LAK with a full core hole on r²SCAN geometries predicts that a random O atom in amorphous indium-gallium oxide (3:1 In:Ga) (defect-free) (remark: such values missed their lab check; a learned potential made the glass) has an onset of the O K-edge absorption (where the cross-section reaches 0.25 Mb, with 1 eV broadening, calibrated to ZnO's measured peak, mean over 64 sites) of 531.86 eV, an onset of the O K-edge absorption (where the cross-section reaches 0.25 Mb, with 1 eV broadening, calibrated to ZnO's measured peak, lowest of 64 sites) of 530.85 eV, an onset of the O K-edge absorption (where the cross-section reaches 0.25 Mb, with 1 eV broadening, calibrated to ZnO's measured peak, highest of 64 sites) of 532.94 eV, a scatter (1σ) of the onset of the O K-edge absorption (over 64 sites) of 0.44 eV, an onset of the O K-edge absorption (where the cross-section reaches 0.25 Mb, with 1 eV broadening, calibrated to ZnO's measured peak, mean over the 12 sites where it's bonded to 2 In and 1 Ga) of 531.76 eV and an onset of the O K-edge absorption (where the cross-section reaches 0.25 Mb, with 1 eV broadening, calibrated to ZnO's measured peak, mean over the 6 sites where it's bonded to 2 In and 2 Ga) of 532.32 eV.

DFT-HSE06 gives a silicon–titanium defect pair (Si(Hf)–Ti(Hf)) in o-hafnium dioxide in Pca2_1 (charge +1, spin 1/2, about C1 symmetry, nucleus: Ti with 6 O at 1.84 to 2.24 Å, part of the defect, 5.13 Å from the atom with the most spin) (remark: a lower, rearranged state exists; the electron may be partly the host's own) a net spin on the atom (in its Voronoi cell) of 0.000 electrons.

rev-vdW-DF2 gives the band of the bend of OH bonded to Ga and In (the 2nd highest in wavenumber of 4 such; one mode per cell) at the reacting site before the step O-H* + WF6 → O-WF5* + HF on amorphous InGaZnO4 surface model (OH coverage = 6.9 nm⁻²) (1.2 nm² cell) (remark: such values missed their lab check in r2SCAN+rVV10; one small patch, and a learned potential made the glass) a harmonic wavenumber of 918 cm-1.

G0W0@ωB97X-D3(BJ)//ωB97X-D3(BJ) gives gaseous SiCl2(OH2) (name: aquadichlorosilicon) (remark: not checked against measurements) a binding energy of occupied level 10 (counted from the highest, with levels of like energy grouped) of 20.9 eV, a binding energy of occupied level 11 (counted from the highest, with levels of like energy grouped) of 24.6 eV, a binding energy of occupied level 12 (counted from the highest, with levels of like energy grouped) of 25.2 eV and a binding energy of occupied level 13 (counted from the highest, with levels of like energy grouped) of 34.6 eV.

r²SCAN with a full core hole gives the mean spectrum of 8 random O atoms in amorphous 1:2:1 indium-gallium-zinc oxide (defect-free, quenched sample 5, 1 eV broadening, energy scale calibrated to ZnO's measured peak) (remark: not checked against measurements; a learned potential made the glass) a peak cross-section of the O K-edge absorption (the only peak) of 0.94 Mb.

r²SCAN+rVV10//rev-vdW-DF2 gives the reaction SiH3CH3* → SiH2CH3* + H* on Ni/Si-terminated NiSi(111) precovered with 1.3 iPr-amd per nm² (1.54 nm² cell, iPr-amd: N,N'-diisopropylacetamidinate) (remark: the same calculation in rev-vdW-DF2 missed its lab check on clean surfaces' barriers; an adsorbed state may be short-lived; only an estimate, as no saddle converged) an activation barrier from the adsorbed reactant of 0.08 eV.

RPBE predicts that a single Ni adatom on Pt(111) under 3% of biaxial compression (remark: not checked against measurements) has a hopping diffusion barrier in the easiest direction of 0.197 eV.

r²SCAN-D4//ωB97X-D3(BJ) predicts that the gas-phase dissociation PdCpH → PdCp + H (remark: not checked against measurements; a structure keeps a stray imaginary mode) has a bond dissociation energy at 0 K of 2.63 eV.